Compound; Case; Functional; Remark; Result
gaseous MnCp(CO)(PF3); name: carbonyl(cyclopentadienyl)(trifluorophosphine)manganese; B2GP-PLYP-D3(BJ)//ωB97X-D3(BJ); "not checked against measurements; spin-contaminated; an electronic state is unsure"; vertical detachment energy (VDE) of the anion 2.14 eV
Si3H8* → SiH3SiHSiH3* + H* step on Ni/Si-terminated NiSi(111) carrying 1.9 preadsorbed acetylacetonate (acac) ligands per nm²; 1.54 nm² cell, acac: acetylacetonate; RPBE//rev-vdW-DF2; "an adsorbed state may be short-lived; the reactant is unbound in this method, so this means little"; activation energy (Ea) relative to the adsorbed reactant state 0.41 eV
MeCp-precovered Ir(111) (1.9 ligands/nm²) with adsorbed N2O; periodic surface cell of 1.61 square nanometres; RPBE//rev-vdW-DF2; "the same calculation in rev-vdW-DF2 missed its lab check on clean surfaces; the clean surface's cell may differ in width"; change in adsorption energy relative to the clean surface (positive = weaker binding) -0.14 eV
a-In–Ga–Zn–O with cation ratio In:Ga:Zn = 1:2:1; O atom (bonded to 1 In and 2 Ga at 1.86 to 2.14 Å), undefected host, quenched structure no. 6; HSE06 on r2SCAN geometries; "such values missed their lab check; a learned potential made the glass"; nuclear quadrupole coupling constant C_Q of ¹⁷O 5.67 MHz
gaseous Te(tBu)Cl; name: (tert-butyl)chlorotellurium; ωB97X-D3(BJ); -; ZPE 3.357 eV
sapphire (alumina); C(O) defect, overall spin moment 0 μB when the defect charge is +6, 1 μB when it is +5, metastable arrangement when it is +6; DD-r2SCAN; "it has rearranged away from the named sites; one charge is never the lowest (negative U); the same atoms are lower as another defect; an unsure charge correction; such values missed their lab check"; "E_rel (q = +6, from the q = +5 geometry) 2.59 eV; electron–phonon coupling strength (Huang–Rhys factor) in charge state +6, from the geometry of charge state +5 35; effective phonon energy ħΩ in charge state +6, along the +6/+5 configuration coordinate 70 meV; E_rel (q = +5, from the q = +6 geometry) 2.69 eV; electron–phonon coupling strength (Huang–Rhys factor) in charge state +5, from the geometry of charge state +6 33; effective phonon energy ħΩ in charge state +5, along the +6/+5 configuration coordinate 78 meV"
non-crystalline SiO2 bearing 4.1 surface OH groups per nm²; "reaction (O)2Ta(NMe2)3* + H2O → (O)2Ta(NMe2)2(OH)* + HNMe2 (co-reactant's ligand exchange; following O-H* + Ta(NMe2)5 → O-Ta(NMe2)4* + HNMe2 and then O-H* + O-Ta(NMe2)4* → (O)2Ta(NMe2)3* + HNMe2; the grafted Ta is bonded to two O of the surface), computational cell spanning 1.45 nm^2"; transition-state theory on r2SCAN+rVV10; "this method missed its lab check on barriers; a higher saddle may lie on the way; one patch of a glass that a learned potential made"; "log10 reaction rate (s⁻¹ per free site, from the gas, 1 Torr, 300 °C) 4.6; log10 reaction rate (s⁻¹ per free site, from the gas, 1 Torr, 400 °C) 4.2; log10 of the first-order rate constant in s⁻¹ for barrier crossing from the adsorbed state at 100 °C 6.2; log10 of the first-order rate constant in s⁻¹ for barrier crossing from the adsorbed state at 200 °C 7.4; log10 of the first-order rate constant in s⁻¹ for barrier crossing from the adsorbed state at 300 °C 8.3; log10 of the first-order rate constant in s⁻¹ for barrier crossing from the adsorbed state at 400 °C 8.8"
reaction Ti(N(CH3)2)Cl2* → Ti(N(CH3)2)Cl* + Cl* on Si/Ti-terminated C54-TiSi2(131) (axes a < b < c); -; r2SCAN+rVV10//rev-vdW-DF2; the same calculation in rev-vdW-DF2 missed its lab check; activation energy (Ea) relative to the adsorbed reactant state 0.95 eV
InN (P63mc) with Se on 6.25% of the N sites (2.0×10²¹ cm⁻³); periodic array of neutral dopants, at the undoped r2SCAN lattice, no spin-orbit coupling; LAK on r2SCAN geometries; not checked against measurements; Fermi level relative to the conduction band minimum of the undoped host at the same electron concentration with a jellium background 2.031 eV
hydroxylated m-ZrO2(-111) slab with 4.5 bridge-bonded OH per nm² of surface; "F atom (bonded to Hf; one of 2 alike) of intact adsorbed HfF4, areal coverage of 0.75 per square nanometer"; r2SCAN on r2SCAN+rVV10 geometries; a bond of the surface opens; "Bader charge on F in the ground state -0.70 e; Bader charge on F in the core-hole state, including the charge of the hole 0.05 e; extra electrons in the adsorbate's Bader volumes with the core hole relative to the ground state (overestimate of charge transfer) 0.20"
substitutional B on an Si site at the coincidence interface between Pnma NiSi(010) and bilayer graphene; 1 solute atom/1.13 nm², supercell matching 4:21 surface cells, rotation θ = 12.6°, ε(graphene) = 2.4%, 1%; r2SCAN+rVV10; "not checked against measurements; an idealized interface, with no sites tried inside the graphene"; E_seg at the most stable segregation site, relative to a substitutional site in bulk NiSi (negative if bound) -0.78 eV
Sn–O bond cleavage in Sn(OH)3-OSn(OH)3 (a cluster model of SnO2) by H3PO4 in aqueous solution; no further explicit waters, etchant at 1 mol/L, an alternative to the lowest path found, a path on which the metal first binds the new group; r2SCAN-D4/SMD//B3LYP-D4; "this method missed its lab check; the metal has fewer neighbors than in many solids, so may react far more easily than its film; the metal may hold too few waters; ωB97M-V's barriers on metals are below measured ones; forms with a further bridge, which can be much lower, were left out"; Δ‡G at 25 °C (greatest increase from the reactants or any preceding local minimum) 43.9 kJ/mol
reaction Co(acac)2(g) + Si2H6(g) → CoSi2(s) + 6/5 CH2CCCCH2(g) + 4 CO(g) + 38/5 H2(g); acac: acetylacetonate; ωB97M-V with measured sublimation enthalpies and rev-vdW-DF2's formation energy of the solid; this method missed its lab check; ΔH_rxn(298 K) 7.27 eV
Mg diffusing along the Al(111)/TiN(111) CSL interface (Ti termination); coincidence-site match of 13:12 surface cells, θ = 16.1°, TiN strain -1.7%, -1.7%; r²SCAN; "this method missed its lab check; an idealized interface"; "diffusion activation energy along [-101], including any defect formation 1.18 eV; diffusion activation energy along [1-21], including any defect formation 1.18 eV; activation energy difference relative to bulk diffusion, along the easiest direction -0.26 eV; activation energy in the easiest direction minus the bulk value, plus the segregation energy -0.41 eV"
initially bare Si(111), with adatoms and rest atoms (2×2), after adsorbing 7.8 Cl per nm²; removal of one surface atom as SiCl(g), 1.53 nm² cell; rev-vdW-DF2//r2SCAN+rVV10; "not checked against measurements; a rebuilt layer, which a real surface needn't reach; an upper bound"; E_removal (easiest site found, any ligands from the surface) 4.10 eV
amorphous indium gallium oxide with an atomic In:Ga ratio of 1:2; O atom (bonded to 2 In and 1 Ga at 1.79 to 2.11 Å), undefected host, quenched structure no. 5; r²SCAN; "such values missed their lab check; a learned potential made the glass"; "nuclear quadrupole coupling constant C_Q of ¹⁷O 3.69 MHz; quadrupolar asymmetry parameter ηQ 0.36"
vacant O site near the interface of orthorhombic-phase HfO2(100) on amorphous SiO2; 1.8 Å into the orthorhombic HfO2 from interface 2, total charge +1, reaction: H in the O vacancy → the vacancy + H on a nearby anion; HSE06 + transition-state theory with a kT/h prefactor; "one path at one site in one model; not checked against measurements"; "log10 kf (kf in s⁻¹, ZPE-corrected) at 125 °C -16.8; log10 kf (kf in s⁻¹, ZPE-corrected) at 400 °C -4.4; log10(k_rev/s⁻¹) with zero-point energy correction at 125 °C 2.6; log10(k_rev/s⁻¹) with zero-point energy correction at 400 °C 7.1"
O_i in the interface region of Al2O3 on As-terminated In0.5Ga0.5As(001); 3.1 Å into the In0.5Ga0.5As from interface 1, the upper As-terminated (001) face of In0.5Ga0.5As against Al2O3, bonded to 1 As + 1 Ga at charge 0, bonded to 1 Al + 1 Ga at charge -2; HSE06; "one site in one model; not converged with the cell's size; its depth differs with its charge; this method missed its lab check"; effective U for charge state -1 -0.31 eV
ZnS(110) (B3 structure) with a partially dissociated H2S layer (1:1 with surface Zn, one-third present as SH + H); "band of the S-H stretch of weakly hydrogen-bonded SH2 bonded to Zn (the highest in wavenumber of 4 such; one mode per cell), slab model with a cell area of 1.2 nm²"; GGA-PBEsol; -; average length of the stretching bonds 1.385 Å
In2O3 with an amorphous structure; "O atom (neighbours In at 2.07 Å (which has 4 O), In at 2.11 Å (5 O), In at 2.14 Å (5 O); 2.1 Å from the defect) at an O vacancy (charge +2; the missing O was bonded to 4 In; nearest metals In at 2.2 Å, In at 2.6 Å, In at 2.7 Å, In at 2.8 Å and In at 3.6 Å)"; LAK on r2SCAN geometries; "such values missed their lab check; a learned potential made the glass; includes a lasting rearrangement of the glass"; "nuclear quadrupole coupling constant C_Q of ¹⁷O 5.48 MHz; quadrupolar asymmetry parameter ηQ 0.09"
perovskite SrZrO3 with 1 La for Sr and 1 Li for Sr in 8 formula units; lowest arrangement found, stress-free, space group Pm, pseudocubic axes a ≤ b ≤ c; GGA-PBEsol; "not checked against measurements; includes local shifts around the defects"; "average Zr polar off-centering along a 0.031 Å; average polar displacement of Zr along b 0.000 Å; polar displacement parallel to c averaged over zirconium sites 0.055 Å"
bare Mo(110); band of the symmetric C-H stretch of CH3 bonded to three Mo (one mode per cell) at the reacting site after the step OMe* → O* + CH3* (earlier: OMe is adsorbed alone), 1.1 nm² cell; GGA-PBEsol; "such values missed their lab check in r2SCAN+rVV10; the product may have lower forms"; harmonic vibrational wavenumber ν̃ 2556 cm-1
perovskite BaZrO3:Al,F (1 Al_Zr + 1 F_O per 8 f.u.); stress-free P4 cell, most stable ordering found, pseudocubic frame with a ≤ b ≤ c; LDA; "the same calculation in r2SCAN+rVV10 missed its lab check; its symmetry isn't settled"; "a-axis soft-mode frequency 117 cm-1; soft-mode wavenumber along b 117 cm-1; frequency of the soft mode polarized along c 105 cm-1; soft-mode dielectric strength normalised to the sum over all polar phonons (E ∥ a) 0.16; fraction of the b-axis ionic permittivity due to the soft mode 0.16; soft-mode fraction of the ionic dielectric constant along c 0.25"
gaseous ZnMe(GeH3); name: (germyl)(methyl)zinc; binary-encounter-Bethe (BEB) theory on G0W0 levels//ωB97X-D3(BJ); not checked against measurements; "σ_ion (total, electron impact, 70 eV) 11.4 Å²; σ_ion (total, electron impact, 100 eV) 10.9 Å²; σ_ion (total, electron impact, 200 eV) 8.72 Å²; σ_ion (total, electron impact, 500 eV) 5.34 Å²; σ_ion (total, electron impact, 1000 eV) 3.34 Å²"